DFT results

Formula  Symmetry  Method  Result
Au3AgSr2  Cm  r2SCAN  theoretical electronic band gap 0.00 eV
Ba2Ge  Pnma  r2SCAN  compression modulus 24 GPa
BiTl2SbTe4  P2/m  HSE06  theoretical electronic band gap 0.46 eV
Fe17Sc2C2  C2/m  r2SCAN  average Bader volume per Sc atom 11.1 Å^3; average Bader volume per Fe atom 12.8 Å^3; average Bader volume per C atom 10.9 Å^3